According to DFT-PBEsol, BaCaF₄ (space group R3̄m) ((112̄0) in-plane biaxial strain of +1.5%) has a calculated minimum direct energy gap of 6.574 eV.
At the DFT (LDA) level, K₄ZnCSe (space group R3m) ((0001) in-plane biaxial strain of -1%) (remark: doubtful: the gap is so narrow that the bands may be crossed or inverted) shows a calculated minimum direct energy gap of 0.336 eV.
According to rSCAN, romarchite (SnO) ((001) in-plane biaxial strain of +1.6%) has a calculated minimum direct energy gap of 2.160 eV. When unstrained SnO (P4/nmm) is measured, the smallest direct gap is 2.27 eV.
According to PBEsol+D3, cubic perovskite NaMgF₃ has a calculated minimum direct energy gap of 6.418 eV.
At the r²SCAN0 level, Ce₃HfO₈ (space group P4/mmm) shows a calculated minimum direct energy gap of 4.472 eV.
According to HSE06@PBE, Ba₄PdO₆ (space group R3̄c) has a calculated minimum direct energy gap of 2.903 eV.
At the HSE06@PBE level, kalsilite (KAlSiO₄) (space group P6₃) shows a calculated minimum direct energy gap of 6.267 eV.
According to LAK, Sn5S3Se7 (space group Cm) has a calculated minimum direct energy gap of 1.259 eV.